Calculated properties

Q: What does PET-OMat-S (machine-learned potential) give for neutral Vac_Si in BaAu3Si [#146] (pure-element reservoirs, 35-atom supercell)?
A: The E_form is 1.4 eV.